Computed values

rev-vdW-DF2 gives Al(N(CH3)2)3 adsorbed on Al-terminated D023-ZrAl3(110) (remark: this method missed its lab check on binding energies) a harmonic free energy of adsorption at 10 Pa (200 °C) of -1.33 eV, a harmonic free energy of adsorption at 10 Pa (300 °C) of -1.01 eV and a harmonic free energy of adsorption at 10 Pa (400 °C) of -0.70 eV.

optB88-vdW//rev-vdW-DF2 gives surface-bound SiHBr3 on silicon-terminated Mo5Si3(110) (remark: the same calculation in rev-vdW-DF2 missed its lab check on binding energies) a harmonic free energy of adsorption at 10 Pa (200 °C) of 0.63 eV, a harmonic free energy of adsorption at 10 Pa (300 °C) of 0.88 eV and a harmonic free energy of adsorption at 10 Pa (400 °C) of 1.13 eV.

rev-vdW-DF2 predicts that surface-bound CH3CH2NCH2 on aluminum-terminated Ni2Al3(10-11) (remark: this method missed its lab check on binding energies) has a harmonic free energy of adsorption at 10 Pa (200 °C) of -1.19 eV, a harmonic free energy of adsorption at 10 Pa (300 °C) of -0.91 eV and a harmonic free energy of adsorption at 10 Pa (400 °C) of -0.63 eV.

r²SCAN+rVV10//rev-vdW-DF2 predicts that surface-bound NiI2 on aluminum-terminated NiAl(100) (remark: the same calculation in rev-vdW-DF2 missed its lab check on binding energies) has a harmonic free energy of adsorption at 10 Pa (200 °C) of -4.01 eV, a harmonic free energy of adsorption at 10 Pa (300 °C) of -3.73 eV and a harmonic free energy of adsorption at 10 Pa (400 °C) of -3.46 eV.

rev-vdW-DF2 gives Ru(chd)(CO)3 adsorbed on Ru(10-15) (chd: 1,3-cyclohexadiene) (remark: this method missed its lab check on binding energies; some starts fell apart, so it may be short-lived) a harmonic free energy of adsorption at 10 Pa (200 °C) of -2.93 eV, a harmonic free energy of adsorption at 10 Pa (300 °C) of -2.61 eV and a harmonic free energy of adsorption at 10 Pa (400 °C) of -2.30 eV.

r²SCAN+rVV10//rev-vdW-DF2 predicts that Al(C2H5)2Cp adsorbed on Al/Cu-terminated θ-CuAl2(101) (remark: the same calculation in rev-vdW-DF2 missed its lab check on binding energies) has a harmonic free energy of adsorption at 10 Pa (200 °C) of -0.20 eV, a harmonic free energy of adsorption at 10 Pa (300 °C) of 0.08 eV and a harmonic free energy of adsorption at 10 Pa (400 °C) of 0.36 eV.

rev-vdW-DF2 gives HBr adsorbed on Sc/Si-terminated ScSi(010) (axes c < a < b) (remark: this method missed its lab check on binding energies; some starts fell apart, so it may be short-lived) a harmonic free energy of adsorption at 10 Pa (200 °C) of 0.55 eV, a harmonic free energy of adsorption at 10 Pa (300 °C) of 0.76 eV and a harmonic free energy of adsorption at 10 Pa (400 °C) of 0.97 eV.

optB88-vdW//rev-vdW-DF2 predicts that C6H6 adsorbed on the Ir(100) surface (remark: the same calculation in rev-vdW-DF2 missed its lab check on binding energies) has a harmonic free energy of adsorption at 10 Pa (200 °C) of -1.62 eV, a harmonic free energy of adsorption at 10 Pa (300 °C) of -1.36 eV and a harmonic free energy of adsorption at 10 Pa (400 °C) of -1.09 eV.

r²SCAN+rVV10//rev-vdW-DF2 predicts that SiH3N(CH3)2 on the Si/Ti-terminated (0001) surface of Ti5Si3 (remark: the same calculation in rev-vdW-DF2 missed its lab check on binding energies; run without spin, with rev-vdW-DF2's change with spin added; the program warned about an electronic state) has a harmonic free energy of adsorption at 10 Pa (200 °C) of -1.77 eV, a harmonic free energy of adsorption at 10 Pa (300 °C) of -1.46 eV and a harmonic free energy of adsorption at 10 Pa (400 °C) of -1.16 eV.

optB88-vdW//rev-vdW-DF2 gives Ru(CO)4 on the Al/Ru-terminated (110) surface of RuAl (remark: the same calculation in rev-vdW-DF2 missed its lab check on binding energies; a bond is so stretched that an adsorbate may be little more than its pieces; a ligand is bound by another atom than usual) a harmonic free energy of adsorption at 10 Pa (200 °C) of -3.39 eV, a harmonic free energy of adsorption at 10 Pa (300 °C) of -3.05 eV and a harmonic free energy of adsorption at 10 Pa (400 °C) of -2.71 eV.

optB88-vdW//rev-vdW-DF2 gives Al(CH3CH(CH2)CH3)2(hfac) adsorbed on Al/Cu-terminated η2-CuAl(001) (axes b < c < a) (hfac: hexafluoroacetylacetonate) (remark: the same calculation in rev-vdW-DF2 missed its lab check on binding energies) a harmonic free energy of adsorption at 10 Pa (200 °C) of -1.78 eV, a harmonic free energy of adsorption at 10 Pa (300 °C) of -1.44 eV and a harmonic free energy of adsorption at 10 Pa (400 °C) of -1.11 eV.

rev-vdW-DF2 gives Al(acac)(CH3)2 adsorbed on Mo(111) (acac: acetylacetonate) (remark: this method missed its lab check on binding energies) a harmonic free energy of adsorption at 10 Pa (200 °C) of -1.91 eV, a harmonic free energy of adsorption at 10 Pa (300 °C) of -1.57 eV and a harmonic free energy of adsorption at 10 Pa (400 °C) of -1.24 eV.

RPBE//rev-vdW-DF2 gives Al(CH3)F2 adsorbed on the Pt(111) surface (remark: the same calculation in rev-vdW-DF2 missed its lab check on binding energies; a bond is so stretched that an adsorbate may be little more than its pieces) a harmonic free energy of adsorption at 10 Pa (200 °C) of 0.46 eV, a harmonic free energy of adsorption at 10 Pa (300 °C) of 0.71 eV and a harmonic free energy of adsorption at 10 Pa (400 °C) of 0.97 eV.

optB88-vdW//rev-vdW-DF2 predicts that CH3Cl adsorbed on the Rh(100) surface (remark: the same calculation in rev-vdW-DF2 missed its lab check on binding energies) has a harmonic free energy of adsorption at 10 Pa (200 °C) of 0.40 eV, a harmonic free energy of adsorption at 10 Pa (300 °C) of 0.61 eV and a harmonic free energy of adsorption at 10 Pa (400 °C) of 0.82 eV.

rev-vdW-DF2 predicts that SiBr3CH3 adsorbed on Si-terminated ZrSi2(021) (axes c < a < b) (remark: this method missed its lab check on binding energies) has a harmonic free energy of adsorption at 10 Pa (200 °C) of 0.78 eV, a harmonic free energy of adsorption at 10 Pa (300 °C) of 1.04 eV and a harmonic free energy of adsorption at 10 Pa (400 °C) of 1.29 eV.